a single Ir adatom at an A step (with a square microfacet), with Ta in every second site of its edge, of Ir(111) by transition-state theory on PBEsol with r²SCAN+rVV10's prefactor (remark: the same calculation in r2SCAN+rVV10 missed its lab check on barriers; the added element's arrangement is assumed) → rate constant k(25 °C) per path for descent of the step by hopping 33 s⁻¹, rate constant k(100 °C) per path for descent of the step by hopping 5100 s⁻¹, rate constant k(250 °C) per path for descent of the step by hopping 1.5e+06 s⁻¹, rate constant k(400 °C) per path for descent of the step by hopping 3.7e+07 s⁻¹
single Cu adatom at a close-packed step on Cu(100) with Mn in every other edge site by transition-state theory on RPBE with PBEsol's prefactor (remark: the same calculation in r2SCAN+rVV10 missed its lab check on barriers; the added element's arrangement is assumed) → rate constant k(25 °C) per path for descent of the step by hopping 490 s⁻¹, rate constant k(100 °C) per path for descent of the step by hopping 49000 s⁻¹, rate constant k(250 °C) per path for descent of the step by hopping 9.2e+06 s⁻¹, rate constant k(400 °C) per path for descent of the step by hopping 1.7e+08 s⁻¹
single Al adatom at a densely packed step edge of Mo(110) by transition-state theory on r²SCAN+rVV10 (remark: this method missed its lab check on barriers; the slab's magnetism may be an artefact) → rate constant k(25 °C) per path for descent of the step by hopping 4.4e-05 s⁻¹, rate constant k(100 °C) per path for descent of the step by hopping 0.12 s⁻¹, rate constant k(250 °C) per path for descent of the step by hopping 1000 s⁻¹, rate constant k(400 °C) per path for descent of the step by hopping 150000 s⁻¹
single Ru adatom at an A step (with a square microfacet), with Cu in every third site of its edge, of Ru(0001) by transition-state theory on RPBE with PBEsol's prefactor (remark: the same calculation in r2SCAN+rVV10 missed its lab check on barriers; the added element's arrangement is assumed) → rate constant k(25 °C) per path for descent of the step by hopping 0.0026 s⁻¹, rate constant k(100 °C) per path for descent of the step by hopping 2.7 s⁻¹, rate constant k(250 °C) per path for descent of the step by hopping 7300 s⁻¹, rate constant k(400 °C) per path for descent of the step by hopping 590000 s⁻¹
lone rhodium adatom at an A step on Rh(111) whose edge has nickel in every second site by transition-state theory on RPBE with PBEsol's prefactor (remark: the same calculation in r2SCAN+rVV10 missed its lab check on barriers; the slab's magnetism may be an artefact; the added element's arrangement is assumed) → rate constant k(25 °C) per path for descent of the step by hopping 73 s⁻¹, rate constant k(100 °C) per path for descent of the step by hopping 9000 s⁻¹, rate constant k(250 °C) per path for descent of the step by hopping 2.2e+06 s⁻¹, rate constant k(400 °C) per path for descent of the step by hopping 4.6e+07 s⁻¹
adsorbed Al monomer at a type-B step (triangular microfacet) on Co(0001) by transition-state theory on RPBE (remark: the same calculation in r2SCAN+rVV10 missed its lab check on barriers) → rate constant k(25 °C) per path for descent of the step by hopping 450 s⁻¹, rate constant k(100 °C) per path for descent of the step by hopping 41000 s⁻¹, rate constant k(250 °C) per path for descent of the step by hopping 7.3e+06 s⁻¹, rate constant k(400 °C) per path for descent of the step by hopping 1.3e+08 s⁻¹